We ran PBEsol on RuAg3 in Cmmm and found that its net moment is 0.19 μB/atom.

When Fe<sub>2</sub>CoNi<sub>2</sub> in R-3m (+0.75% biaxial strain in the (0001) plane) is calculated with PBEsol, the net moment is 1.58 μB/atom.